1. gaseous CuF, name: copper monofluoride: ωB97M-V//ωB97X-D3(BJ) Cu 4s share of the extra electron's orbital in the relaxed anion 73 %, F 2p share of the extra electron's orbital in the relaxed anion 6 %, share of the extra electron's orbital in the relaxed anion that lies outside the free atoms' occupied shells 16 %, root-mean-square radius of the extra electron's orbital in the relaxed anion 2.1 Å
2. gaseous CuEt, name: ethylcopper: ωB97M-V//ωB97X-D3(BJ) Cu 4s share of the extra electron's orbital in the relaxed anion 57 %, C 2p share of the extra electron's orbital in the relaxed anion 13 %, Cu 3d share of the extra electron's orbital in the relaxed anion 4 %, C 2s share of the extra electron's orbital in the relaxed anion 4 %, share of the extra electron's orbital in the relaxed anion that lies outside the free atoms' occupied shells 21 %, root-mean-square radius of the extra electron's orbital in the relaxed anion 2.9 Å
3. gaseous CuMe, name: methylcopper: ωB97M-V//ωB97X-D3(BJ) Cu 4s share of the extra electron's orbital in the relaxed anion 58 %, C 2p share of the extra electron's orbital in the relaxed anion 13 %, C 2s share of the extra electron's orbital in the relaxed anion 4 %, Cu 3d share of the extra electron's orbital in the relaxed anion 4 %, share of the extra electron's orbital in the relaxed anion that lies outside the free atoms' occupied shells 21 %, root-mean-square radius of the extra electron's orbital in the relaxed anion 2.9 Å